Calculations on the TiNbGeSi$_{3}$ (100) surface (space group No. 5) (6.3 Å thick layer) with SevenNet-l3i5 (machine-learned potential) yield a surface energy per unit area of 1.68 J m-2.
Calculations on the (10$\bar{1}$0) face of silicon carbide (SiC) (space group No. 194) (9.9 Å thick layer) with PBE+D3 (remark: doubtful: it includes the strain energy of another functional's geometry) yield a surface energy per unit area of 3.49 J m-2. As measured, SiC (phase not stated) has a mean surface energy of 2.8 J/m² (ceramic).
Calculations on the Hg$_{2}$SSe (11$\bar{2}$0) surface (space group No. 156) (4.3 Å thick layer) with PET-OMat-S (machine-learned potential) yield a surface energy per unit area of 0.07 J m-2.
Calculations on the MgCd$_{4}$S$_{4}$Te (100) surface (space group No. 119) (8.6 Å thick layer) with PET-OMat-S+D3(BJ) (machine-learned potential) yield a surface energy per unit area of 0.51 J m-2.
With PBE, we obtain for the Cu3Au-type HfRh$_{3}$ (111) surface (4.5 Å thick layer) a surface energy per unit area of 2.09 J m-2.
With r2SCAN, we obtain for the SnPbSeTe (100) surface (space group No. 129) (6.6 Å thick layer) a surface energy per unit area of 0.38 J m-2.
With SevenNet-l3i5 (machine-learned potential), we obtain for the MnFeGe$_{2}$ (100) surface (space group No. 4) (13.9 Å thick layer) a surface energy per unit area of 1.19 J m-2.
With r2SCAN, we obtain for the PdNi$_{3}$Si$_{4}$ (010) surface (space group No. 11) (6.8 Å thick layer) (remark: doubtful: it includes the strain energy of another functional's geometry) a surface energy per unit area of 1.77 J m-2.